According to RPBE, Pt diffusion along the Σ5 (310)[001] symmetric tilt grain boundary in fcc Rh (remark: the same calculation in r2SCAN missed its lab check) has a migration barrier of the pair of substitutional Pt and a vacancy on Rh sites (along [001]) of 0.93 eV, a migration barrier of the pair of substitutional Pt and a vacancy on Rh sites (along [1-30]) of 0.97 eV and a migration barrier of the Pt interstitial or interstitialcy (along [1-30]) of 0.52 eV.